Formula, Symmetry, System, Functional, Remark, Result
Ti₂CoAl, I4/mmm, -, EAM (force field), doubtful: it relaxed to a cell whose proportions differ from the given one's by over 8%, Hill shear modulus 33.79 GPa; polycrystalline Young's modulus (Hill) 92.16 GPa; C11 149.0 GPa; C12 87.55 GPa; C13 104.9 GPa; C33 122.0 GPa
Ni₃Pd₃InSn, Pm, "biaxial ε_∥ = -1%, (010) plane", r²SCAN, -, mean atomic volume 14 Å3/atom
Pd₂NiPtGe₂, P4̄m2, -, r²SCAN, -, ΔE_f -0.5 eV per atom
MnBi₂O₆, P3̄1m, keeping the MgBi₂O₆ lattice, r2SCAN+rVV10, -, computed band gap 0.0 eV
CuAgGa₂Se₄, P1, -, r2SCAN0, doubtful: it includes the strain energy of another functional's geometry, total-energy difference E − E(ordered I4̄) 69.00 meV/atom
CrNi2, Pnma, -, HSE, -, ΔE_f 0.6 eV per atom
MoIr₃Mn₂, C2/m, -, GGA-PBEsol, not the ground state, mean atomic volume 13 Å3/atom
Na₃Mn₂BiO₆, C2, "biaxial ε_∥ = +1.5%, (001) plane", EV93, -, electron effective mass 1.78 m_0